Simulation summary

1. Rb6BiAsS8 (P-43m): HSE06 (remark: doubtful: the cell and its end members may not have kept one structure) mixing enthalpy with respect to I4̄3m Rb₃BiS₄ and I4̄3m Rb₃AsS₄ 2.405 meV atom⁻¹